First-principles data

ordered Cs0.5K0.5MgF3 (Fm-3m, #225), gap: HSE06, wavelength: 589, thickness: 500; r²SCAN; calculated EP at the smallest direct gap: 5.57 eV